Calculated properties

Calculations on Cs2Y2MgCdSe6 (Amm2) with PBEsol yield a polycrystalline transverse sound velocity of 1.789 km s⁻¹ and a θD^el of 189.0 K.

With PBEsol, we obtain for CrCo₄ (I4/m, No. 87) (remark: doubtful) a polycrystalline transverse sound velocity of 3.798 km s⁻¹ and a θD^el of 577.0 K.

Calculations on Mg₂ZnSSeTe (C2, No. 5) with PBEsol yield a polycrystalline transverse sound velocity of 2.157 km s⁻¹ and a θD^el of 244.8 K.

Calculations on TiHfGaAl (Pmmm, No. 47) with HSE06 yield a polycrystalline transverse sound velocity of 3.164 km s⁻¹ and a θD^el of 404.4 K.

With PBEsol, we obtain for NaLiTiF₆ (P312, No. 149) a polycrystalline transverse sound velocity of 2.941 km s⁻¹ and a θD^el of 431.3 K.

Calculations on Mn3CoSn8 (P422) with PBEsol (remark: doubtful) yield a polycrystalline transverse sound velocity of 2.579 km s⁻¹ and a θD^el of 321.8 K.

Calculations on Al4HfZrN4 (P2/m) with HSE06+D3(BJ) yield a polycrystalline transverse sound velocity of 4.489 km s⁻¹ and a θD^el of 664.8 K.

Calculations on Cd₂Mg₂STeSe₂ (Amm2, No. 38) with PET-MAD-S 1.6 (machine-learned potential) yield a polycrystalline transverse sound velocity of 1.942 km s⁻¹ and a θD^el of 213.4 K.

With PBEsol, we obtain for Mg₂CdHgZnSe₅ (Cm, No. 8) a polycrystalline transverse sound velocity of 1.788 km s⁻¹ and a θD^el of 201.6 K.

With HSE06, we obtain for PtPdAgIn (Pmmm, No. 47) a polycrystalline transverse sound velocity of 2.067 km s⁻¹ and a θD^el of 270.2 K.

Calculations on Mg2Ge2PN3 (C2) with PET-OMAD-S (machine-learned potential) yield a polycrystalline transverse sound velocity of 3.739 km s⁻¹ and a θD^el of 518.1 K.

With PBEsol, we obtain for Cs2NaGaI4 (P2/m) a polycrystalline transverse sound velocity of 1.221 km s⁻¹ and a θD^el of 115.8 K.